Relaxed structures from a DFT study of randomly placed Mo atoms on Al sites in Al (Fm-3m); 12.0 per 100 lattice sites

They can include metastable forms, forms that only their symmetry keeps from distorting, and reference structures, such as a clean host or a free molecule. Many lattices were held, and may come from another functional. Learned potentials proposed many of the starting structures, and made any amorphous part.

A periodic cell (183 Al and 25 Mo atoms), relaxed in PBEsol with the lattice free:
208
Lattice="4.014 -9.9446 9.9252 3.9364 -7.9691 -11.8923 13.9209 5.9687 0.0531" pbc="T T T"
Al 5.991 -8.016 -9.992
Mo 8.062 -6.04 -10.03
Al 12.025 -5.932 -9.969
Al 10.032 -4.05 -9.943
Al 17.844 -3.973 -9.891
Al 13.819 -3.901 -9.898
Al 15.843 -1.991 -9.813
Mo 5.908 -9.953 -8.119
Al 6.008 -5.977 -8.089
Al 7.857 -4.066 -8.107
Al 7.849 -7.947 -8.015
Al 9.932 -5.978 -8.04
Al 9.912 -9.949 -7.897
Al 4.021 -7.964 -7.902
Al 11.956 -7.986 -7.917
Al 13.86 -5.878 -7.92
Al 17.975 -5.934 -7.876
Mo 11.876 -3.964 -7.878
Al 13.835 -2.001 -7.857
Al 15.925 -3.947 -7.833
Al 15.855 0.05 -7.809
Al 7.663 -9.931 -6.076
Al 9.895 -7.995 -5.966
Mo 5.973 -7.789 -5.958
Al 7.949 -5.994 -5.964
Al 11.868 -5.965 -5.954
Al 15.879 -5.912 -5.974
Al 9.854 -4.072 -6.018
Al 9.883 -11.894 -5.937
Al 11.941 -9.932 -5.858
Al 13.908 -7.902 -5.888
Al 17.86 -7.868 -5.913
Al 3.985 -5.943 -5.927
Mo 2.008 -3.986 -5.88
Al 6.057 -4.011 -5.948
Al 13.824 -3.989 -5.904
Al 18.159 -3.998 -5.933
Al 11.778 -2.05 -5.866
Al 15.893 -2.057 -5.894
Al 7.93 -1.976 -5.918
Al 13.936 -0.013 -5.884
Mo 5.938 -12.13 -5.843
Mo 5.999 -6.023 -4.059
Al 9.845 -13.981 -3.975
Al 15.992 -11.908 -3.968
Al 4.046 -7.968 -4.048
Al 7.89 -7.993 -3.951
Al 4.055 -4.068 -3.995
Al 5.994 -2.018 -3.952
Al 7.886 -11.913 -3.924
Al 6.026 -9.958 -3.945
Al 9.859 -9.995 -3.929
Al 14.006 -9.966 -3.869
Al 17.938 -10.028 -3.886
Al 11.941 -7.99 -3.856
Al 15.934 -7.899 -3.94
Al 9.912 -5.984 -3.888
Al 13.915 -5.918 -3.87
Al 17.952 -5.935 -3.875
Al 7.932 -4.023 -3.918
Al 15.976 -3.988 -3.911
Al 9.83 -2.039 -3.885
Al 13.903 -2.003 -3.878
Al 11.883 -0.045 -3.937
Al 15.91 -0.015 -3.927
Al 13.906 1.904 -3.926
Al 11.939 -12.011 -3.832
Al 19.888 -8 -3.782
Al 11.866 -4.001 -3.811
Al 7.914 -0.03 -3.825
Mo 16.053 -13.88 -2.146
Al 3.959 -1.988 -2.051
Mo 9.982 0.036 -2.09
Mo 7.999 -9.958 -1.972
Al 9.911 -8.067 -1.975
Al 5.988 -7.959 -1.969
Al 4.123 -5.974 -2.011
Mo 15.942 -5.988 -2.01
Al 7.834 -5.86 -2.004
Al 1.942 -3.958 -1.957
Mo 9.923 -4.015 -1.957
Mo 5.919 -3.849 -1.951
Mo 7.834 -2.127 -2.003
Al 6.018 0.01 -1.959
Al 9.975 -15.909 -1.875
Al 7.899 -14.066 -1.921
Al 14.017 -12.073 -1.855
Al 9.83 -11.994 -1.894
Al 21.81 -11.916 -1.857
Al 6.05 -11.841 -1.897
Mo 19.787 -10.081 -1.897
Al 11.967 -10.018 -1.893
Al 17.845 -8.017 -1.926
Al 13.998 -7.942 -1.948
Al 11.84 -5.97 -1.924
Al 14.044 -3.966 -1.93
Al 17.893 -3.944 -1.907
Al 11.809 -1.986 -1.918
Al 16.04 -1.917 -1.909
Al 13.937 0.016 -1.862
Al 11.86 2.027 -1.95
Al 13.797 4.053 -1.939
Al 11.855 -13.944 -1.805
Al 17.813 -11.904 -1.79
Al 15.865 -10.039 -1.841
Al 5.991 -9.873 -0.063
Al 7.974 -7.966 -0.06
Al 9.88 -5.982 -0.054
Al 2.013 -1.944 -0.095
Al 8.096 -0.174 -0.144
Al 9.926 2.059 -0.116
Al 7.856 -15.918 0.021
Mo 9.77 -13.935 0.035
Al 7.942 -11.952 -0.005
Al 9.872 -9.954 0.024
Al 11.939 -7.997 0.003
Al 19.799 -8.046 -0.043
Mo 4.012 -7.909 0.025
Al 15.882 -7.937 0.041
Al 17.882 -6.019 -0.006
Al 5.949 -5.925 -0.012
Al 13.977 -5.947 -0.045
Al 11.881 -4.003 -0.045
Al 16.009 -3.986 -0.03
Al 4.009 -3.906 -0.041
Al 7.993 -3.906 -0.002
Al 5.995 -1.982 -0.008
Al 13.92 -1.991 -0.042
Al 4.045 0.001 -0.001
Al 11.805 -0.026 -0.042
Al 16.01 -0.012 0.038
Al 6.151 2.025 0.022
Al 13.797 2.104 0.011
Al 11.825 -11.95 0.071
Al 13.965 -9.998 0.058
Al 17.825 -10.012 0.1
Mo 11.82 4.143 0.069
Mo 15.855 -11.975 0.23
Mo 10.016 -2.07 0.164
Al 13.941 -3.994 1.928
Al 17.938 -4 1.929
Al 1.979 -3.938 1.891
Al 6.042 -0.007 1.949
Al 13.941 0.033 1.949
Al 11.843 2.082 1.931
Al 7.912 -13.941 1.993
Al 5.96 -11.951 2.029
Al 9.886 -11.967 2.007
Al 13.88 -11.969 2.043
Al 5.939 -7.967 1.968
Al 9.978 -7.985 2.037
Al 4.01 -5.959 1.983
Al 7.98 -6.007 2.007
Al 11.924 -6.009 2.004
Al 4.003 -2.046 2.021
Al 8.044 -2.029 2.004
Al 11.966 -2.006 2.009
Al 15.977 -2.025 1.985
Al 9.965 -0.018 1.982
Al 15.827 -9.992 2.14
Al 7.968 -9.908 2.085
Al 11.959 -9.94 2.113
Al 13.902 -7.969 2.109
Al 17.885 -8.007 2.1
Al 15.93 -5.982 2.079
Al 6.01 -3.982 2.055
Al 9.992 -4.009 2.064
Al 7.982 -11.979 4.046
Al 5.924 -9.895 4.041
Al 3.97 -7.997 4.034
Al 5.952 -5.99 4.04
Al 8.047 -4.02 4.047
Al 15.981 -3.993 3.979
Al 3.841 -3.948 4.019
Al 13.995 -1.994 4.011
Al 15.928 -0.019 4.023
Al 11.976 0.053 3.987
Al 9.977 -9.856 4.121
Al 15.805 -7.991 4.062
Al 7.998 -7.932 4.106
Al 17.946 -5.998 4.066
Al 13.882 -5.882 4.071
Al 11.993 -3.967 4.107
Al 10.033 -1.989 4.109
Mo 13.885 -9.985 4.172
Al 11.945 -7.951 4.242
Al 10.057 -6.037 4.17
Al 5.892 -11.951 5.948
Al 15.933 -5.966 5.934
Mo 14.126 -3.886 5.933
Al 7.997 -9.898 6.017
Al 5.837 -7.994 5.986
Al 13.906 -7.928 6.034
Al 7.968 -5.976 6.008
Al 3.961 -5.923 5.983
Mo 17.786 -4.027 6.014
Al 12.075 -1.966 6.018
Al 15.973 -2.013 5.985
Mo 9.882 -7.959 6.109
Mo 12.019 -5.847 6.096
Al 10.003 -3.972 6.067
Al 5.896 -9.915 7.896
Al 7.932 -7.908 7.94
Al 12.029 -7.923 7.91
Al 14.027 -5.804 7.9
Al 3.89 -8.036 7.985
Al 10.073 -5.987 7.981
Al 15.916 -3.962 8.003

A periodic cell (183 Al and 25 Mo atoms), relaxed in PBEsol with the lattice free:
208
Lattice="3.9802 -8.027 -11.8582 -11.933 4.0195 -7.9072 7.8994 11.9594 -3.9188" pbc="T T T"
Al -0.084 6.047 -21.761
Al -1.982 3.92 -21.663
Al -6.027 -1.995 -19.753
Al -4.063 0.091 -19.741
Al -1.965 1.971 -19.664
Al -3.998 3.918 -19.734
Al 0.025 3.936 -19.709
Al -1.987 5.951 -19.713
Al 1.969 5.959 -19.658
Al -0.073 7.936 -19.667
Al -5.952 -4.037 -17.78
Al -7.97 -2.152 -17.771
Al -4.025 -2.031 -17.827
Al -6.023 -0.007 -17.784
Al -1.976 0.012 -17.759
Mo 0.044 1.949 -17.798
Al 5.904 3.936 -17.786
Al -4.024 5.928 -17.761
Al 3.82 1.872 -17.685
Al -4.031 2.001 -17.723
Al -1.872 3.922 -17.701
Al -0.048 6.022 -17.656
Mo 3.975 5.956 -17.739
Al 2.024 7.931 -17.695
Al -2.065 7.997 -17.684
Al 0.027 9.969 -17.674
Al 1.871 3.99 -17.583
Al 1.975 -2.086 -15.857
Al 0.169 -0.063 -15.869
Al 0.011 -4.088 -15.846
Al -5.899 -2.091 -15.788
Al -1.873 -2.035 -15.77
Al -7.869 -0.106 -15.784
Al 3.732 -0.074 -15.787
Al -3.913 -0.032 -15.798
Al -6.024 2.035 -15.796
Al -1.837 1.987 -15.835
Al 5.941 1.952 -15.816
Al -3.968 3.962 -15.825
Al 3.906 3.99 -15.817
Al 5.938 5.915 -15.801
Al -4.093 7.991 -15.761
Al -2.048 10.01 -15.775
Al -3.903 -4.026 -15.71
Mo 1.943 1.978 -15.707
Al 7.97 3.912 -15.714
Mo -0.091 4.165 -15.694
Al -2.01 6.01 -15.732
Al 1.963 6.029 -15.719
Al 3.95 7.877 -15.727
Al 0.052 8.039 -15.7
Al 2.067 9.93 -15.637
Al 5.796 -0.098 -13.875
Al -7.968 2.033 -13.879
Al -3.968 2.02 -13.887
Al 0.034 2.04 -13.893
Al 3.916 1.997 -13.911
Al -6.045 3.985 -13.878
Al 1.942 3.97 -13.905
Al -4.095 10.088 -13.881
Al 0.088 -6.194 -13.804
Al -1.888 -4.071 -13.83
Al 1.988 -4.115 -13.843
Mo 0.132 -2.128 -13.81
Mo 3.787 -2.099 -13.78
Al -3.915 -1.981 -13.774
Al -9.846 -0.005 -13.817
Al -5.903 0.047 -13.809
Al -1.847 -0.042 -13.82
Al 1.914 -0.037 -13.842
Al 7.983 1.969 -13.775
Al -1.998 3.972 -13.81
Al 5.867 3.999 -13.781
Al -4.041 5.927 -13.839
Al 0.012 6.074 -13.812
Al -6.069 7.94 -13.849
Al -2.067 7.983 -13.834
Al 0.023 9.98 -13.77
Al -2.058 11.97 -13.845
Mo 9.869 3.913 -13.676
Al 3.872 6.021 -13.675
Al 4.012 9.781 -13.745
Al 7.959 5.911 -13.584
Al 6.082 7.831 -13.588
Mo 1.922 8.015 -13.621
Al 3.822 -0.018 -11.979
Mo 2.002 2.027 -12.046
Al 0.062 -4.126 -11.851
Al 5.803 -1.999 -11.891
Al 0.063 0.082 -11.887
Al -9.919 1.937 -11.878
Al 5.946 1.861 -11.909
Al -0.007 3.873 -11.853
Al -7.998 4.015 -11.869
Al -6.019 5.918 -11.858
Al -4.096 7.952 -11.893
Al -6.051 9.974 -11.888
Al -2.075 9.952 -11.884
Al -4.125 11.982 -11.863
Al -2.11 13.966 -11.902
Al 2.082 -6.199 -11.808
Al 3.92 -4.017 -11.844
Al -1.868 -2.058 -11.818
Al 1.921 -2.056 -11.814
Al -7.816 0.03 -11.777
Al -3.932 0.03 -11.784
Al -2.026 1.978 -11.829
Al -5.907 2.052 -11.787
Al 7.882 3.923 -11.824
Al -3.983 3.962 -11.766
Al 3.895 3.971 -11.834
Mo 5.833 5.821 -11.768
Al -2.009 5.945 -11.82
Al 9.929 5.918 -11.801
Al 3.944 7.895 -11.779
Al -0.057 7.955 -11.763
Al 1.983 10.012 -11.812
Al -0.009 11.972 -11.847
Al 1.861 6.083 -11.689
Mo 8.1 8.051 -11.693
Al 3.915 1.922 -9.962
Al -9.987 4.018 -9.978
Al 5.845 -0.059 -9.907
Al -1.952 -0.016 -9.878
Al 1.898 0.117 -9.914
Mo -0.184 2.044 -9.852
Al -8.022 2.064 -9.858
Al 1.892 3.883 -9.94
Al 5.913 3.938 -9.884
Mo -0.11 5.8 -9.934
Al -8.088 5.978 -9.88
Al -4.08 6.049 -9.854
Al 7.876 5.974 -9.934
Al -2.076 7.928 -9.902
Al -6.06 7.988 -9.876
Al 6.055 7.956 -9.938
Mo 1.921 8.115 -9.891
Al 3.992 9.869 -9.857
Al -4.028 9.986 -9.877
Al -0.046 10.018 -9.862
Al -2.066 12.012 -9.885
Al 1.871 12.118 -9.865
Al -0.137 14.04 -9.942
Al 2.028 -4.008 -9.79
Al 0.045 -2.061 -9.772
Al 3.917 -1.991 -9.786
Al -5.891 0.154 -9.835
Al -6.041 4.013 -9.813
Al -2.039 3.999 -9.815
Al 3.944 6.081 -9.846
Mo -3.866 2.031 -9.748
Al 1.877 6.04 -8.06
Mo 5.962 10.056 -8.053
Mo 3.914 -0.006 -7.97
Al 1.972 1.998 -7.98
Mo -11.75 3.993 -7.96
Al 3.89 4.039 -7.952
Al -0.095 7.918 -8.027
Mo 7.989 7.91 -8.011
Al 3.946 11.971 -7.977
Al -1.937 -2.022 -7.892
Al 2.013 -1.941 -7.852
Al -3.972 0.028 -7.905
Al -0.057 0.119 -7.918
Al 5.838 1.921 -7.929
Al -6.035 2.12 -7.932
Mo 0.042 3.94 -7.9
Al -4.004 4.028 -7.913
Mo -8.149 4.055 -7.932
Al -1.947 5.925 -7.94
Al -6.068 5.989 -7.902
Al 5.944 6.068 -7.867
Al -3.957 8.026 -7.856
Al 4.02 8.067 -7.928
Al 1.903 9.953 -7.864
Al -1.973 2.065 -7.837
Al -2.013 9.939 -7.84
Al -0.09 12.025 -7.813
Mo -4.048 2.034 -6.071
Al 1.998 0.045 -5.973
Al 3.897 1.934 -5.965
Al -1.966 3.925 -5.976
Al -6.038 3.976 -5.976
Al -0.053 5.943 -6.031
Al -3.97 6.004 -6.009
Mo -1.966 7.829 -6.03
Al 7.776 9.868 -6.024
Al 4.1 9.957 -5.971
Al 6.018 11.909 -5.994
Al 0.063 -2.009 -5.885
Al -2.024 0.076 -5.946
Al 0.078 2.057 -5.879
Al 1.926 3.976 -5.935
Al 3.875 6.025 -5.944
Al 1.862 7.989 -5.897
Mo 5.828 7.893 -5.83
Al -0.018 0.053 -4.067
Al -5.947 2.043 -3.968
Al -2.078 2.019 -4.011
Mo 2.002 1.986 -3.984
Al 3.837 3.961 -3.961
Al -0.02 3.944 -3.894
Al 1.804 6.03 -3.924
Al 3.973 8.014 -3.887
Al 6.005 10.054 -3.921
Al 0.057 1.868 -2.017
Al 1.879 3.982 -1.994
Al 3.922 5.989 -1.987

A periodic cell (183 Al and 25 Mo atoms), relaxed in PBEsol with the lattice free:
208
Lattice="0.0747 7.9721 11.9503 0.0286 -11.935 7.9513 15.8397 0.0197 0.0865" pbc="T T T"
Al 0.07 0.008 0.01
Al 3.883 0.005 0.036
Al 7.886 -0.028 0.078
Al 11.906 -0.031 0.175
Al 0.082 -2.074 2.022
Al 3.843 -2.029 2.013
Mo 7.787 -1.93 1.966
Al 5.88 -0.09 2.021
Al 9.884 -0.051 2.047
Mo 12.059 -1.923 2.054
Al 1.928 -0.036 2.052
Al 13.973 -0.017 2.079
Al 11.911 -3.979 3.841
Al 7.976 -3.948 3.814
Al 9.909 -2.106 3.775
Mo 0.055 -4.037 3.975
Al 3.979 -3.99 4.013
Al 6.018 -2.024 4.021
Al 0.051 -0.045 4.044
Al 3.968 -0.037 4.019
Al 7.892 -0.042 3.956
Al 11.916 -0.048 3.957
Al 2.013 2.014 3.962
Al 9.898 1.979 3.955
Al 13.902 2.002 4.014
Al 5.883 2.086 3.995
Al 1.961 -2.067 4.07
Al 13.936 -2.034 4.057
Al 6.08 -7.898 5.936
Al 11.916 -5.889 5.904
Al 0.068 2.037 5.94
Al 9.937 -7.877 6.038
Al 2.01 -7.823 5.984
Al 4.093 -5.961 5.982
Al 7.939 -5.875 6.027
Al 1.987 -4.056 5.973
Al 9.917 -3.984 6.033
Al 13.936 -4.024 6.005
Mo 0.055 -2.112 5.99
Al 11.881 -2.062 6.017
Al 4.05 -2.042 6.026
Al 1.978 -0.068 6.033
Al 13.924 -0.089 6.049
Al 5.945 0.01 6.039
Al 9.871 -0.037 5.966
Al 11.894 1.928 5.988
Al 7.911 2.045 5.996
Al 13.9 -7.809 6.067
Mo 0.061 -5.984 6.133
Al 6.032 -3.966 6.101
Al 7.962 -2.039 6.076
Al 3.945 2.09 6.057
Al 13.882 4.016 6.076
Al 2.073 4.065 6.108
Al 2.003 -9.878 7.932
Al 0.072 -0.09 7.919
Mo 11.866 -0.033 7.876
Mo 1.926 1.946 7.899
Al 5.934 -9.91 8.033
Al 13.917 -9.831 8.039
Al 4.04 -7.918 7.991
Al 11.871 -7.801 8.007
Al 2.04 -5.979 7.986
Al 9.913 -5.894 8.048
Al 2.011 -2.071 7.96
Al 9.975 -2.01 7.976
Al 13.879 -1.979 7.96
Al 3.907 -0.033 7.966
Al 7.925 0.024 8.036
Al 9.956 1.932 7.954
Al 13.869 1.902 8.002
Al 5.95 2.062 8.012
Al 0.058 4.01 8.004
Al 7.995 4.022 7.984
Al 11.949 3.957 8.003
Mo 4.059 4.054 8.046
Al 9.934 -9.92 8.092
Mo 15.861 -7.852 8.053
Al 13.909 -5.963 8.145
Al 11.981 -4.065 8.06
Al 3.98 -3.964 8.095
Al 15.855 -3.953 8.108
Mo 8.01 -3.943 8.052
Al 6.001 -2.018 8.074
Al 7.885 -7.875 8.152
Al 6.028 -5.902 8.177
Al 1.973 -0.008 9.844
Al 2.027 3.898 9.844
Al 0.124 -9.822 9.898
Mo 2.143 -7.987 9.889
Mo 3.956 -1.925 9.917
Al 5.935 -0.002 9.928
Al 11.906 1.923 9.93
Al 3.937 2.034 9.855
Mo 15.884 1.983 9.872
Al 0.112 6.092 9.922
Al 3.958 -9.97 9.953
Al 7.834 -9.895 10.005
Al 11.958 -9.883 9.999
Mo 5.801 -7.964 9.991
Al 9.938 -7.904 9.994
Al 13.893 -7.859 10.008
Al 0.178 -6.038 10.039
Al 3.894 -5.979 10.026
Mo 11.796 -5.991 10.013
Mo 8.144 -5.859 10.042
Al 1.996 -3.882 10.042
Al 10.022 -3.903 10.024
Al 6.061 -3.845 10.008
Al 8.119 -1.965 10.01
Al 11.961 -1.878 9.972
Al 10.026 -0.046 9.95
Al 13.886 -0.004 9.955
Al 7.997 2.055 9.977
Al 5.947 4.028 9.981
Al 9.998 4.047 9.972
Al 13.899 3.963 9.958
Al 3.959 6 9.971
Al 7.992 5.988 9.964
Al 11.94 5.992 9.983
Al 13.838 -3.99 10.065
Al 15.738 -1.963 10.149
Al 6.02 -5.939 11.823
Al 0.096 3.931 11.793
Al 3.912 -7.858 11.934
Al 7.907 -7.881 11.885
Al 11.906 -3.977 11.904
Al 3.979 -3.933 11.856
Al 5.892 -1.919 11.91
Al 2.064 -1.846 11.881
Al 3.925 0.022 11.879
Al 1.939 1.895 11.937
Al 9.999 2.051 11.92
Al 13.963 2.058 11.898
Al 2.018 5.94 11.887
Al 0.169 -7.885 11.952
Al 11.906 -7.922 11.959
Al 9.99 -5.956 12.022
Al 13.809 -5.998 11.983
Mo 2.001 -5.854 12.036
Al 8.07 -3.874 11.967
Mo 10.128 -1.922 12.036
Al 8.056 -0.069 11.963
Al 11.993 0.035 12.032
Al 15.817 0.024 11.992
Al 5.941 2.009 11.987
Al 3.913 3.916 12.009
Al 5.96 5.966 11.98
Al 13.965 5.983 12.021
Al 15.819 -3.953 12.054
Mo 13.753 -1.997 12.056
Al 8.021 4.046 12.07
Al 12.001 4.056 12.12
Al 10.017 5.931 12.185
Al 2.117 -3.921 13.908
Al 5.957 -3.928 13.907
Mo 1.946 -0.063 13.886
Al 8.029 1.929 13.884
Mo 10.005 3.801 13.87
Al 5.958 -7.865 14.02
Al 10.008 -7.917 13.984
Al 3.973 -5.955 13.967
Al 0.133 -5.895 13.998
Al 7.973 -5.904 13.965
Al 10.06 -3.918 14.005
Al 13.829 -3.946 13.996
Al 8.103 -2 13.959
Al 15.864 -1.929 13.984
Al 3.969 -1.844 14.024
Al 10.092 -0.068 14.01
Al 6.015 -0.038 13.952
Al 13.908 0.022 14.028
Al 3.932 1.805 14.02
Al 0.087 1.932 13.993
Al 12.031 2.023 13.997
Al 2.011 3.897 13.997
Al 5.96 4.013 13.964
Al 14.042 4.002 14.048
Al 11.968 -5.899 14.089
Al 11.99 -2.038 14.077
Al 8.121 -0.031 15.917
Al 2.041 1.889 15.938
Al 6.086 2.007 15.904
Al 9.97 2.073 15.906
Al 2.113 -5.912 16.049
Al 5.973 -5.914 15.967
Al 10.016 -5.879 15.965
Al 13.981 -5.83 16.025
Al 0.239 -3.893 15.958
Al 3.947 -3.902 15.987
Al 7.988 -3.92 15.956
Al 5.99 -1.947 15.975
Al 2.126 -1.812 16.013
Al 12.021 0.089 15.997
Al 15.882 0.078 16.018
Mo 13.981 2.053 15.97
Mo 11.966 -3.958 16.08
Al 10.065 -2.028 16.071
Al 13.967 -2.04 16.095
Mo 4.192 0.055 16.05
Al 6.008 -3.941 17.934
Al 10.015 -3.991 18.017
Mo 2.093 -3.895 18.006
Al 13.901 -3.925 18.024
Al 0.128 -1.925 17.98
Al 4.032 -1.919 17.954
Al 8.043 -1.939 18.008
Al 12 -1.939 18.018
